{"formula": "ScSn3As4", "sg": "Pm-3m", "xc": "LDA", "calculated bandgap [eV]": 0.0}
{"formula": "10H-carborundum", "sg": "P3m1", "measured": "SiC (α (hexagonal), P63mc): band gap = 3.0 eV", "xc": "HSE06", "calculated bandgap [eV]": 3.0}
{"formula": "Sc4InN5", "sg": "I4/mmm", "case": "-0.75% equibiaxial strain in (001)", "xc": "PBEsol", "calculated bandgap [eV]": 0.2}
{"formula": "KMgAs", "sg": "P4/nmm", "case": "+1.5% equibiaxial strain in (100)", "xc": "HSE06@PBE", "calculated bandgap [eV]": 1.6}
{"formula": "PbAs2Sb2O9", "sg": "I4/mmm", "case": "at p = 10 GPa", "xc": "PBE", "calculated bandgap [eV]": 0.0}
{"formula": "YSc3InN5", "sg": "R3m", "xc": "HSEsol", "calculated bandgap [eV]": 1.5}
{"formula": "YSc3AlN5", "sg": "Cm", "case": "+1% equibiaxial strain in (010)", "xc": "PBEsol", "calculated bandgap [eV]": 0.3}
{"formula": "hafnium(IV) oxide", "sg": "Pca2_1", "measured": "HfO2 (phase not stated): band gap = 5.8 eV (approximate value)", "xc": "PBE", "calculated bandgap [eV]": 4.4}
{"formula": "titanium(IV) oxide", "sg": "Fm-3m", "case": "lattice parameters set to ZrO2 values", "measured": "unstrained TiO2 (phase not stated): band gap = 3.0 eV (298 K)", "xc": "GW (G₀W₀@PBE)", "calculated bandgap [eV]": 1.8}
{"formula": "InGaAlAs3", "sg": "P3m1", "xc": "PBE", "calculated bandgap [eV]": 0.2}
{"formula": "Ni2SeS", "sg": "P-6m2", "case": "on the lattice of V2SeS", "xc": "PBEsol", "calculated bandgap [eV]": 0.0}
{"formula": "TaVCo4", "sg": "F-43m", "case": "lattice parameters set to TaNbCo4 values", "xc": "PBE", "calculated bandgap [eV]": 0.0}